CoPt2Pd (P4/mmm, tetragonal) | DFT-PBEsol | single-crystal elastic constant C12 116.3 GPa | single-crystal elastic constant C13 188.4 GPa | single-crystal elastic constant C33 341.4 GPa | single-crystal elastic constant C44 117.9 GPa | largest local magnetic moment (spin contribution) 2.016 μ_B | isotropic Poisson ratio (VRH) 0.314
TiSnS3Se, neutral S-site vacancy (site 4 of 6) in a sheet, 36 atoms per supercell | hybrid DFT (HSE06) | out-of-plane distance between the outermost atoms 3.153 Å | mean outward relaxation of the nearest neighbours around the defect 0.389 Å | largest atomic shift in the host crystal 0.553 Å